DFT results

Calculations on intermetallic Co2Pt3Ni4 (No. 12) with PBEsol yield a net magnetic moment of 0.83 μB per atom.
Calculations on a (100) slab of NpPd2Si2 (neptunium palladium silicide) (No. 139) (6.0 Å film) with PBEsol+SOC (remark: not the ground state) yield a net magnetic moment of 0.75 μB per atom.
With HSE06, we obtain for a (110) slab of intermetallic Cr2Rh3Zn (No. 123) (6.3 Å film) a net magnetic moment of 1.08 μB per atom.
Measurements on CoPd (Fm-3m) find a saturation moment per atom of 1.16 μB (extrapolated to 0 K and infinite field, magnetic induction). Calculations on intermetallic CoPd (No. 187) with HSE06 yield a net magnetic moment of 1.23 μB per atom.
With r²SCAN, we obtain for intermetallic Mn2Pd3Cu (No. 123) (remark: not the ground state) a net magnetic moment of 1.54 μB per atom.
Calculations on intermetallic Fe3PtNi3 (No. 107) with HSE06 yield a net magnetic moment of 1.76 μB per atom.
With WC, we obtain for Fe3PbGe2 (iron lead germanide) (No. 191) a net magnetic moment of 0.58 μB per atom.
With r²SCAN, we obtain for a (10-11) slab of intermetallic GdGa2 (No. 191) (10.8 Å film) a net magnetic moment of 2.40 μB per atom.
Calculations on a (111) film of Mn3Rh (about 8 Å thick, with Fe for the outermost Mn) with r²SCAN (remark: doubtful: the cells may be in different spin or electronic states, so their differences needn't come from the stated change) yield a net magnetic moment of 2.38 μB per atom.
With r²SCAN, we obtain for a (010) slab of intermetallic Sc3Ir2Co (No. 65) (6.7 Å film) (remark: doubtful) a net magnetic moment of 0.14 μB per atom.
With r²SCAN, we obtain for a (010) surface slab of intermetallic Ni5Al (about 11 Å thick ({110} on the underlying cubic axes)) a net magnetic moment of 0.38 μB per atom.
With PBEsol, we obtain for a (11-20) slab of intermetallic CoPt2Ni (No. 166) (4.0 Å film) a net magnetic moment of 0.97 μB per atom.
With r²SCAN, we obtain for the (110) surface of Co2PtPd (P4/mmm) (5.6 Å film) a net magnetic moment of 1.24 μB per atom.
Calculations on the (001) surface of PdNi4 (C2/m) (15.9 Å film) with PBEsol yield a net magnetic moment of 0.60 μB per atom.
With r²SCAN, we obtain for a (0001) slab of intermetallic CoCu4 (No. 166) (10.3 Å film) a net magnetic moment of 0.35 μB per atom.
Calculations on a (110) slab of intermetallic VMnFeAl (No. 216) (8.0 Å film) with vdW-DF2 (remark: doubtful) yield a net magnetic moment of 0.56 μB per atom.
Calculations on the (100) surface of MnNi3 (I4/mmm) (7.0 Å film) with LDA (remark: not the ground state) yield a net magnetic moment of 1.15 μB per atom.
With TASK, we obtain for the (100) surface of NaCuF3 (Pnma) (11.1 Å film) a net magnetic moment of 0.20 μB per atom.
Calculations on a (11-20) slab of intermetallic Ru2NiCu5 (No. 156) (3.9 Å film) with HSE06 yield a net magnetic moment of 0.46 μB per atom.
Calculations on SmRu2Si2 (samarium ruthenium silicide) (No. 139) with PBEsol yield a net magnetic moment of 1.15 μB per atom.
With r²SCAN, we obtain for Ru2Ir3Co2 (C2/m) a net magnetic moment of 0.58 μB per atom.
With PBEsol, we obtain for a (0001) surface slab of Fe2Co2Ge (iron cobalt germanide) (about 12 Å thick (on the ordered crystal's own axes), with Ru for the outermost Fe) a net magnetic moment of 1.40 μB per atom.
With PBEsol, we obtain for the (001) surface of K2RuBr6 (C2/m) (11.8 Å film) a net magnetic moment of 0.22 μB per atom.
Calculations on a (100) slab of Ca2CuFeO3Se (No. 129) (7.6 Å film) with HSE03 yield a net magnetic moment of 0.62 μB per atom.